Calculated properties

ZnCdMgO3 (11-20) surface [P3m1], film thickness 10.0 Å
functional: DFT (PBE)
remark: doubtful: it includes the strain energy of another functional's geometry
E_surf: 1.0 J/m²

β-Ga2O3 [C2/m], (100) surface, 6.1 Å film
functional: WC
remark: doubtful: it includes the strain energy of another functional's geometry
E_surf: 0.6 J/m²

V2AlC MAX phase [P63/mmc], (10-10) surface, 10.1 Å film
functional: DFT-LDA
remark: doubtful: it includes the strain energy of another functional's geometry
E_surf: 3.5 J/m²

SnRh2 (100) surface [Pnma], film thickness 8.3 Å
functional: DFT (PBEsol)
E_surf: 1.7 J/m²

PbSO3 (010) surface [P21/m], film thickness 5.3 Å
functional: MACE-MPA-0 (machine-learned potential)
E_surf: 0.2 J/m²

ordered Mg0.5Hg0.5S0.75Se0.25 (11-20) surface [R3m], film thickness 10.5 Å
functional: DFT (PBE)
E_surf: 0.3 J/m²

ordered Cd0.2Hg0.8S (100) surface [Imm2], film thickness 6.2 Å
functional: DFT (PBEsol)
E_surf: 0.3 J/m²

SnNi2Sc2 (100) surface [P4/mbm], film thickness 7.0 Å
functional: DFT (r2SCAN)
remark: doubtful: it includes the strain energy of another functional's geometry
E_surf: 1.6 J/m²

zinc-blende GaP [F-43m], (110) surface, 13.5 Å film
functional: DFT (PBE)
remark: doubtful: it includes the strain energy of another functional's geometry
E_surf: 0.7 J/m²
observed: surface energy = 1.5 J/m² (single crystal, (110) face, indentation bend fracture)

B4 MgO (11-20) surface, film thickness 5.0 Å
functional: MACE-MPA-0+D3(BJ) (machine-learned potential)
E_surf: 1.7 J/m²
observed: MgO (phase not stated): surface energy = 1.2 J/m² (single crystal, effective cleavage initiation energy, approximate mean, precracked and tested at 77 K, double-cantilever beam cleavage)

orthorhombic NiGe (100) surface, film thickness 5.4 Å
functional: SevenNet-0 (machine-learned potential)
E_surf: 1.2 J/m²

Fe2O3 [R-3c], (0001) surface, 6.6 Å film
functional: rigid-ion Morse (force field)
E_surf: 3.6 J/m²
observed: Fe2O3 (haematite, R-3c): mean surface energy = 1.357 J/m² (surface free energy in vacuo)

ordered Cd0.5Hg0.5S (100) surface [Pmn21], film thickness 8.5 Å
functional: DFT (PBE)
E_surf: 0.2 J/m²

NiCoGeSi (001) surface [P21/m], film thickness 17.8 Å
functional: DFT (PBE)
E_surf: 1.6 J/m²

TiHf2CN2 (010) surface [Imm2], film thickness 9.0 Å
functional: DFT (r2SCAN)
remark: doubtful: it includes the strain energy of another functional's geometry
E_surf: 1.7 J/m²

CaCl2 (110) surface [Fm-3m], film thickness 4.7 Å
functional: DFT (PBEsol)
E_surf: 0.2 J/m²

w-BN (10-10) surface, film thickness 13.3 Å
functional: DFT (PBE)
E_surf: 2.0 J/m²

Cu3Se2 (100) surface [P-421m], film thickness 12.8 Å
functional: optB88-vdW
remark: doubtful: it includes the strain energy of another functional's geometry
E_surf: 1.1 J/m²

NbTa2Ge6 (001) surface [C222], film thickness 6.8 Å
functional: DFT-LDA
remark: doubtful: it includes the strain energy of another functional's geometry
E_surf: 2.2 J/m²

SiO2 (010) surface [Cc], film thickness 8.8 Å
functional: DFT (PBE)
E_surf: 1.7 J/m²
observed: SiO2 (amorphous): mean surface energy = 0.26 J/m² (siloxane (Si-O-Si) surface)

Sn2Si3C4Ge [P3m1], (11-20) surface, 5.2 Å film
functional: DFT (PBE)
E_surf: 1.1 J/m²

WZ AlAs (10-10) surface, film thickness 10.4 Å
functional: AM05
remark: doubtful: it includes the strain energy of another functional's geometry
E_surf: 0.7 J/m²

ordered Ti0.5Zr0.5O2 (100) surface [P-421m], film thickness 9.5 Å
functional: rigid-ion Morse (force field)
E_surf: 2.1 J/m²

FeNi3 (100) surface [I4/mmm], film thickness 7.1 Å
functional: SevenNet-0 (machine-learned potential)
E_surf: 2.0 J/m²

AlIn2P2Sb (010) surface [Imm2], film thickness 4.3 Å
functional: DFT (r2SCAN)
E_surf: 0.5 J/m²

AlCu [Pmmn], (001) surface, 5.2 Å film
functional: DFT (r2SCAN)
remark: doubtful: it includes the strain energy of another functional's geometry
E_surf: 1.4 J/m²

HgK4P2 (11-20) surface [R-3m], film thickness 8.4 Å
functional: DFT (PBE)
remark: doubtful: it includes the strain energy of another functional's geometry
E_surf: 0.3 J/m²

MoO2 [Fd-3m], (001) surface, 6.1 Å film
functional: r2SCAN+rVV10
remark: doubtful: it includes the strain energy of another functional's geometry
E_surf: 0.5 J/m²

Cd2MgSeTe2 (11-20) surface [P3m1], film thickness 4.5 Å
functional: DFT-LDA
remark: doubtful: it includes the strain energy of another functional's geometry
E_surf: 0.3 J/m²

CsCl-type FeCo (110) surface, film thickness 5.9 Å
functional: SevenNet-0 (machine-learned potential)
E_surf: 2.1 J/m²

CuZnAl4 [I422], (100) surface, 6.1 Å film
functional: PET-OMAD-S (machine-learned potential)
E_surf: 1.1 J/m²

rock-salt CaO [Fm-3m], (110) surface, 13.7 Å film
functional: DFT (PBE)
E_surf: 1.5 J/m²
observed: CaO (Fm-3m): mean surface energy = 1.31 J/m² (heat of solution)